Calculated properties

* MnVO3-I: r²SCAN+U+rVV10 calculated direct band gap 0.98 eV
* KCrVO6 (space group P2_1): r²SCAN+rVV10 calculated direct band gap 1.87 eV
* MgCN2 (space group R-3m): HSE06 calculated direct band gap 5.87 eV, density 2.45 g/cm³
* RbPbF3 (space group P2_13): HSE06 calculated direct band gap 5.69 eV
* MoO2Br2 (space group Fmm2): rev-vdW-DF2 calculated direct band gap 1.38 eV
* Rb2K2V2O7 (space group C2/m): HSE06 calculated direct band gap 5.18 eV
* PuOF2 (space group P6_3/mmc): r²SCAN+rVV10 calculated direct band gap 1.00 eV
* IrAsP (space group P2_1/c): HSE06 calculated direct band gap 1.75 eV
* LuInIr2S6 (space group R3): HSE06 calculated direct band gap 1.92 eV
* Na2BeSnS4 (space group I-42m): HSE06 calculated direct band gap 3.47 eV
* CsInSn2S6 (space group P-31m): PBE calculated direct band gap 1.79 eV
* Zn3PI2Br (space group Pm): HSEsol calculated direct band gap 2.61 eV, calculated band gap including spin-orbit coupling 2.53 eV, density 4.77 g/cm³, decomposition energy (negative if stable) 10 meV atom⁻¹
* KNiRuO4 (space group Pm): HSE06 calculated direct band gap 1.06 eV, density 4.47 g/cm³
* BaPrNiO4 (space group Cmmm): r2SCAN (remark: 4f levels left out) calculated direct band gap 0.96 eV
* Fr2PtTe2 (space group Immm): HSE06 calculated direct band gap 2.27 eV
* K2TlTaS4 (space group I-42m): HSE06 calculated direct band gap 3.57 eV